First-principles data

BaO2(110)/AgInS2(110) interface by r²SCAN+rVV10 with HSE06 band edges => valence band offset E_v(BaO2) − E_v(AgInS2) -0.71 eV, conduction band offset E_c(BaO2) − E_c(AgInS2) 1.69 eV
SrCaSi(100)/Nd2O3(0001) interface by r²SCAN+rVV10 with HSE06 band edges (remark: 4f levels left out) => valence band offset E_v(SrCaSi) − E_v(Nd2O3) 3.64 eV, conduction band offset E_c(SrCaSi) − E_c(Nd2O3) -0.79 eV
GaP(110)/Ge(110) interface by r²SCAN+rVV10 with dielectric-dependent hybrid r²SCAN band edges => valence band offset E_v(GaP) − E_v(Ge) -1.13 eV; vs lab value: the interface of Ge with GaP: valence band offset = 0.8 eV (in size, photoemission)
HfSiO4(110)/Na2Te(110) interface by r²SCAN+rVV10 with HSE06 band edges => valence band offset E_v(HfSiO4) − E_v(Na2Te) -3.16 eV, conduction band offset E_c(HfSiO4) − E_c(Na2Te) 1.41 eV
cubic CdS(100)/cubic CdSe(100) interface, lattice match 4 by r²SCAN+rVV10 => valence band offset E_v(CdS) − E_v(CdSe) -0.44 eV
ZnGeP2(101)/ZnGeAs2(101) interface, lattice match 2 by HSE06 (remark: not checked against measurements) => valence band offset E_v(ZnGeP2) − E_v(ZnGeAs2) -0.53 eV, conduction band offset E_c(ZnGeP2) − E_c(ZnGeAs2) 0.29 eV
Ge(110)/InGaP2(100) [zincblende (110)] interface, lattice match 3 by HSE06 (remark: this method missed its lab check) => valence band offset E_v(Ge) − E_v(InGaP2) 0.92 eV, conduction band offset E_c(Ge) − E_c(InGaP2) -0.16 eV
CuAlTe2(103)/AgInS2(103) interface by HSE06 (remark: not checked against measurements) => valence band offset E_v(CuAlTe2) − E_v(AgInS2) 0.96 eV, conduction band offset E_c(CuAlTe2) − E_c(AgInS2) 1.62 eV